| compound | functional | remark | result |
|---|---|---|---|
| K$_{x}$Na$_{1-x}$SbO$_{3}$ (x = 0.5)/AgTa$_{x}$Nb$_{1-x}$O$_{3}$ (x = 0.5) interface (substrate: GdScO$_{3}$(001)) | a dielectric-dependent hybrid+SOC | this method failed a lab check: barrier for electrons | CBO (AgTa$_{0.5}$Nb$_{0.5}$O$_{3}$ − K$_{0.5}$Na$_{0.5}$SbO$_{3}$) 1.62 eV |
| Pm-3m TiTc(100) on Fm-3m CaTe(100) | r2SCAN+rVV10 with HSE06 band edges | this method failed a lab check: a barrier's change between two metals on one substrate | n-type SBH 0.314 eV; p-type SBH 1.71 eV |
| P-3m1 La2O3(01-11) on Pbcn MgTe2O5(010) | r2SCAN+rVV10 with HSE06 band edges | - | VBO (La$_{2}$O$_{3}$ − MgTe$_{2}$O$_{5}$) -1.12 eV; CBO (La$_{2}$O$_{3}$ − MgTe$_{2}$O$_{5}$) 0.879 eV |
| amorphous Ta0.6Al0.4O1.8N0.2 on GaN | DFT-r2SCAN | a learned potential made the glass | gate dielectric density 5.79 g/cm3; high-frequency dielectric constant of the insulator 3.58 |